Calculated properties

Q: What does GGA-PBEsol give for the (110) surface of Mg2AuSn (P4/mmm) (film thickness 9.2 Å)?
A: The surface energy per unit area is 0.8 J/m^2.

Task: estimate the SG4 result for the (100) surface of SrZnBiSb (I4/mmm) (9.0 Å film) (remark: doubtful: it includes the strain energy of another functional's geometry).
Answer: surface energy per unit area 0.5 J/m^2

Task: estimate the SevenNet-0 (machine-learned potential) result for the (010) surface of Ir5RhAl6 (Cmmm) (film thickness 19.0 Å).
Answer: surface energy per unit area 1.7 J/m^2

Q: What does PET-OMat-S (machine-learned potential) give for the (100) surface of Ta2WB2 (P4/mbm) (18.2 Å film)?
A: The surface energy per unit area is 3.5 J/m^2.

Q: What does SCAN+rVV10 give for the (010) surface of TiCu2 (Cmcm) (film thickness 9.0 Å) (remark: doubtful: it includes the strain energy of another functional's geometry)?
A: The surface energy per unit area is 2.0 J/m^2.

Q: What does GGA-PBEsol give for the (11-20) surface of NaLi4NBr2 (R-3m) (film thickness 5.7 Å)?
A: The surface energy per unit area is 0.3 J/m^2.

Task: estimate the SevenNet-l3i5 (machine-learned potential) result for the (001) surface of TiNiP (Pnma) (6.9 Å film).
Answer: surface energy per unit area 1.8 J/m^2

Task: estimate the r2SCAN+SOC result for the (110) surface of Zr2VN2 (C2/m) (film thickness 12.3 Å) (remark: doubtful: it includes the strain energy of another functional's geometry).
Answer: surface energy per unit area 2.7 J/m^2